Computed values

DFT (LDA) gives the (001) surface of CaRu4Sn6 (I-42m) (14.7 Å film) a DOS within ~0.2 eV of E<sub>F</sub> of 0.740 states/eV per atom.